DFT results

compound  space group  case  functional  result
Ti6Cd2Cu intermetallic  Fmmm, #69  under uniaxial strain of +2.25% in the [010] direction  WC  electronic density of states near the Fermi level (within about 0.2 eV) 0.874 states/eV per atom
lead magnesium tin sulfide Pb2MgSnS4  Pmm2, #25  -  PET-MAD-S 1.6 (machine-learned potential)  average volume per atom 24.2 Å^3/atom
CuPd2Sn intermetallic  Fm-3m, #225  -  DFT (PBEsol)  average volume per atom 15.1 Å^3/atom
hafnium aluminum boride Hf3Al4B2  R32, #155  -  optB88-vdW  electronic density of states near the Fermi level (within about 0.4 eV) 0.152 states/eV per atom; GH 75.20 GPa; VRH Young's modulus 189.1 GPa; highest Gamma-point phonon wavenumber of the calculated cell 599.2 cm-1; Poisson's ratio (Voigt–Reuss–Hill average) 0.257; polycrystalline longitudinal elastic wave velocity vl 5.358 km/s